{"compound": "Si-I", "system": "Ge_{Si}-Se_{Si}, charge +1, spin 1/2, about C3v symmetry, nucleus: Si with 4 Si at 2.36 Å, 8.13 Å from the atom with the most spin, mean of 6 alike", "method": "r²SCAN on HSE06 geometries", "remark": "probably depends on the cell's size; the isotropic part lacks core polarization", "isotropic ²⁹Si hyperfine coupling a [MHz]": -12.6, "axial ²⁹Si hyperfine coupling b (A∥ = a + 2b) [MHz]": -0.37}
{"compound": "4H-SiC", "space_group": "P63mc", "system": "Au on Si's site, 4H polytype, charge 0, spin 3/2, on the hexagonal site of Si, about C3v symmetry, nucleus: Si with 4 C at 1.86 to 1.88 Å, 3.11 Å from the atom with the most spin, mean of 3 alike", "method": "r²SCAN on HSE06 geometries", "remark": "the isotropic part lacks core polarization", "isotropic ²⁹Si hyperfine coupling a [MHz]": 2.74, "axial ²⁹Si hyperfine coupling b (A∥ = a + 2b) [MHz]": -0.26}